{"compound": "monoclinic ordered Sr₀.₅Ca₀.₅MgHg₂Al₂", "space_group": "C2/m, #12", "method": "r2SCAN", "E_form [eV per atom]": -0.27}
{"compound": "monoclinic Sc₃Pd₂Zn₇", "space_group": "C2/m, #12", "system": "Ni_Pd, site fraction 1/6", "method": "HSE06", "electronic DOS in a window of about ±0.4 eV centered on the Fermi energy [states/eV per atom]": 0.542}
{"compound": "hexagonal Zr₃CoNi₂Al₃ (10-10) surface", "space_group": "P-62m, #189", "system": "t_film = 5.9 Å", "method": "HSE06", "electronic DOS in a window of about ±0.2 eV centered on the Fermi energy [states/eV per atom]": 0.569}
{"compound": "tetragonal RuSn₂ (100) surface", "space_group": "I4/mcm, #140", "system": "t_film = 9.5 Å", "method": "HSE06", "remark": "doubtful: it includes the strain energy of another functional's geometry", "E_surf [J/m2]": 1.28}
{"compound": "tetragonal ScPt₉Sn₂", "space_group": "P4/mmm, #123", "system": "Bi_Sn, site fraction 1/4", "method": "mBEEF", "electronic DOS in a window of about ±0.4 eV centered on the Fermi energy [states/eV per atom]": 0.413}
{"compound": "rhombohedral KCrSeTe (11-20) surface", "space_group": "R3m, #160", "system": "t_film = 7.9 Å", "method": "r2SCAN", "average nearest-neighbour interatomic distance [Å]": 2.702, "extent of the slab's atomic coordinates along the surface normal [Å]": 6.826, "minimum nearest-neighbour distance [Å]": 2.419}
{"compound": "monoclinic ordered MoSe₁.₂₅Te₀.₇₅", "space_group": "Pm, #6", "system": "V_Te⁰ (site 2 of 3), 24 atoms/cell", "method": "HSE06", "calculated largest gap near EF [eV]": 0.559, "calculated gap between the highest occupied and lowest unoccupied levels [eV]": 0.559}
{"compound": "YHf5In8", "space_group": "P4/mbm", "system": "far pair", "method": "PET-OMat-S (machine-learned potential)", "remark": "doubtful: the result may have an error that comes from the set-up or the analysis", "energy of the pair relative to the two isolated defects [eV]": -0.078}
{"compound": "triclinic Sn₃InGe₁₁C₃", "space_group": "P1, #1", "system": "closely spaced impurity pair", "method": "HSE03", "electronic DOS in a window of about ±0.4 eV centered on the Fermi energy [states/eV per atom]": 0.197}
{"compound": "orthorhombic IrCo₄Al₅", "space_group": "Cmmm, #65", "method": "PBEsol", "elastic-constant Debye temperature TD [K]": 566.3}
{"compound": "YbZnPb", "system": "(10-10)-oriented film, about 8 Å thick, with lithium in place of the outermost zinc", "method": "PBEsol", "remark": "doubtful", "workfunction [eV]": 3.59}
{"compound": "rhombohedral CoSnF₆ (10-10) surface", "space_group": "R-3, #148", "system": "t_film = 6.0 Å", "method": "HSE06", "electron affinity [eV]": 5.01}
{"compound": "hexagonal VPd₃", "space_group": "P6₃/mmc, #194", "system": "Pt_Pd, site fraction 1/18", "method": "HSE06", "net μ_spin per cell [μB]": 12.16}
{"compound": "MgZn2O3", "space_group": "Amm2", "system": "Ga substituting for Zn (site 3 of 4), 1 in 8", "method": "optB88-vdW", "remark": "doubtful: it includes the strain energy of another functional's geometry", "substitutional energy [eV]": 0.69}
{"compound": "orthorhombic SrScAgSSe₂ (110) surface", "space_group": "Cmcm, #63", "system": "t_film = 3.8 Å", "method": "r2SCAN+D3(BJ)-ATM", "electron affinity [eV]": 3.63}
{"compound": "D022 VAl₃", "system": "Zr_Al (site 2 of 2), with 6.67% zirconium", "method": "PBEsol", "electronic DOS in a window of about ±0.4 eV centered on the Fermi energy [states/eV per atom]": 0.476}
{"compound": "trigonal TaTiMoAl₈Ni", "space_group": "P3m1, #156", "method": "LAK", "electronic DOS in a window of about ±0.4 eV centered on the Fermi energy [states/eV per atom]": 0.371}
{"compound": "tetragonal Ca₂Pt₃CuGa₄", "space_group": "P-4m2, #115", "system": "Ag_Cu, site fraction 1/4", "method": "SOGGA", "electronic DOS in a window of about ±0.4 eV centered on the Fermi energy [states/eV per atom]": 0.477}
{"compound": "rhombohedral Rh₃Sn₄ (10-11) surface", "space_group": "R-3m, #166", "system": "t_film = 10.5 Å", "method": "vdW-DF-C09", "calculated electronic band gap [eV]": 0.00}
{"compound": "orthorhombic Na₂PtTe₂", "space_group": "Cmc2₁, #36", "system": "As_Te (5-fold site), site fraction 1/12", "method": "PBEsol", "substitutional energy [eV]": 1.07}
{"compound": "Ca2MoO5", "space_group": "C2", "method": "PBEsol", "elastic-constant Debye temperature TD [K]": 395.3}
{"compound": "orthorhombic NiB", "space_group": "Cmcm, #63", "method": "LDA", "electronic DOS in a window of about ±0.4 eV centered on the Fermi energy [states/eV per atom]": 0.316}
{"compound": "rhombohedral VTa₂NbC₄", "space_group": "R3m, #160", "system": "v_V⁰, 32 atoms/cell", "method": "r2SCAN+SOC", "electronic DOS in a window of about ±0.4 eV centered on the Fermi energy [states/eV per atom]": 0.332}
{"compound": "orthorhombic BaCa₂Zn₁₁", "space_group": "Immm, #71", "method": "HSE06", "electronic DOS in a window of about ±0.4 eV centered on the Fermi energy [states/eV per atom]": 0.300, "mixing energy relative to Ca₃Zn₁₁ and Ba₃Zn₁₁ in the Immm structure [meV per atom]": -11.01}